{"formula": "Ni3Pt4Al2", "sg": "C2/m", "xc": "r²SCAN", "nickel 3d density of states at the Fermi energy per eV per nickel atom": 1.09, "platinum 5d density of states at the Fermi energy per eV per platinum atom": 0.45, "aluminum 3p density of states at the Fermi energy per eV per aluminum atom": 0.19}